DFT results

amorphous InGaZnO4 generated with a cooling rate of 270 K/ps, In atom (bonded to 5 O at 2.05 to 2.20 Å), defect-free, quenched sample 7 by r2SCAN (remark: such values missed their lab check, which had only other elements; a learned potential made the glass; the sign means little, as η is near 1) -> ¹¹⁵In C_Q 186 MHz, electric-field-gradient (EFG) asymmetry η 0.95